Computed values

formula, case, functional, remark, "log10 of the Eyring rate per bond in s⁻¹ (80 °C, 1 mol/L of preassociated etchant)", "log10 of the Eyring rate per bond in s⁻¹ (160 °C, 1 mol/L of preassociated etchant)"
the aqueous cleavage of the Si-O bond of Si(OH)2F-OSiH3 (a cluster model of SiO2) by water (helped by H2SO4), "3 further explicit waters, etchant at 1 mol/L, its parts already together, associative path", PBE0-D3(BJ)/SMD//B3LYP-D4, this method missed its lab check; the change with temperature is unreliable, 1.3, 1.5